DFT results

Within r²SCAN on r²SCAN+rVV10 geometries, a Wulff-shaped particle of tetragonal (P42/nmc) HfO2 (bare, from bulk and surface energies alone) (remark: the same calculation in r2SCAN+rVV10 missed its lab check; rough under about 2 nm) is found to have an equivalent sphere diameter below which it is more stable than the monoclinic (P21/c) phase (at that phase's density) of 0.92 nm.